Simulation summary

We ran PBEsol on Ti4MoN5 (I4/mmm) and found that its DOS near EF (about ±0.2 eV) is 0.432 states/eV per atom.
When BaTiSe3 (P63/mmc) (uniaxial [0001] strain of -2%) is calculated with r2SCAN, the mean lateral strain ε_lat is 0.381 %.
When MnCo4In3 (R-3m) (+1% biaxial strain in the (0001) plane) is calculated with r2SCAN, the magnetic moment is 0.96 μ_B/atom.
When Cs2NaYbCl6 (Fm-3m) ((001) plane strained biaxially by -2.4%) is calculated with r2SCAN, the average volume per atom is 29.1 A^3/atom.